DFT results

Compound  Space group  Case  Functional  Result
IMnY  P3̄m1  -  r²SCAN+rVV10  calculated band-gap energy 0.0 eV
BaNiO₂  Cmcm  element: Ni  PBEsol+U+V (U and V by linear response)  largest magnetic moment on any atom calculated with PBEsol+U+V 0.00 Bohr magnetons
O₈Re₃  Cmmm  -  PBE  magnetization M 0.0 μ_B/atom
AlCuMg₂Se₄  Pmn2₁  -  r²SCAN+rVV10  density 3.99 g cm⁻³; formation energy with respect to competing phases 28 meV per atom; cohesion energy 3.87 eV/atom